First-principles data

Compound  Symmetry  Theory  Result
NbCo2Zn  Fm-3m  r²SCAN  Nb 4d PDOS at EF (states/eV/Nb atom) 0.37; Co 3d PDOS at EF (states/eV/Co atom) 0.29; Zn 3d PDOS at EF (states/eV/Zn atom) 0.011
monoclinic intermetallic Sr2In3Sn  Cm  r²SCAN  Sr 4d PDOS at EF (states/eV/Sr atom) 0.39; In 5s PDOS at EF (states/eV/In atom) 0.070; In 5p PDOS at EF (states/eV/In atom) 0.26; Sn 5s PDOS at EF (states/eV/Sn atom) 0.066; Sn 5p PDOS at EF (states/eV/Sn atom) 0.28
rhombohedral nickel antimonide (Ni2Sb3)  R-3c  r²SCAN  Ni 3d PDOS at EF (states/eV/Ni atom) 0.47; Sb 5s PDOS at EF (states/eV/Sb atom) 0.072; Sb 5p PDOS at EF (states/eV/Sb atom) 0.37
Y3Pd2PtIn3  P-62m  r²SCAN  Y 4d PDOS at EF (states/eV/Y atom) 1.21; Pd 4d PDOS at EF (states/eV/Pd atom) 0.19; Pt 5d PDOS at EF (states/eV/Pt atom) 0.34; In 5s PDOS at EF (states/eV/In atom) 0.024; In 5p PDOS at EF (states/eV/In atom) 0.95